Computed values

| Formula | Symmetry | Method | Remark | Result |
|---|---|---|---|---|
| MgNi4CrO7 | #12 | DFT-HSE06 | - | theoretical smallest direct gap 1.93 eV; calculated density 5.66 g/cm^3; formation energy with respect to competing phases 82 meV atom⁻¹ |
| YNi2C2 | #26 | DFT-r2SCAN | - | V/N 12.5 A^3/atom |
| Ni5Pd2Cu | #123 | DFT-PBEsol | the magnetic order is undecided | magnetic moment per atom 0.44 μB/atom |
| Ba2CuNbO6 | #141 | DFT-r2SCAN | - | magnetic moment per atom 0.00 μB/atom |
| rock-salt strontium telluride | #225 | DFT-r2SCAN | - | V/N 37.7 A^3/atom |
| AcMnN2 | #122 | DFT-r2SCAN | - | mass of N2 liberated in step 1 per unit mass of starting material 4.5 % |
| La2O3 | R-3c | DFT-r2SCAN | - | magnetic moment per atom 0.00 μB/atom |
| LaGe3N5 | #19 | DFT-r2SCAN | - | magnetic moment per atom 0.00 μB/atom |
| D03 Fe3Co | - | DFT-r2SCAN | - | V/N 11.4 A^3/atom |
| ZrMoGa3 | #12 | DFT-r2SCAN | - | E_form -0.42 eV/atom |
| Ca3AsP | #161 | DFT-r2SCAN | - | calculated density 2.51 g/cm^3; formation energy with respect to competing phases 38 meV atom⁻¹; cohesive energy per atom 3.82 eV/atom |
| Li2MnO2 | I-42d | DFT-HSE06 | - | E_form -1.78 eV/atom |
| Co2PtCu2 | #123 | DFT-r2SCAN | - | G-modulus 80 GPa; Young modulus 211 GPa |
| Bi4IrO9 | #167 | DFT-r2SCAN | - | calculated density 9.99 g/cm^3; formation energy with respect to competing phases 59 meV atom⁻¹; cohesive energy per atom 4.08 eV/atom |
| BiPtS3 | #143 | r2SCAN+rVV10 | - | V/N 22.6 A^3/atom |
| Ni2Sc2O5 | P21/c | r2SCAN+U | - | V/N 10.2 A^3/atom |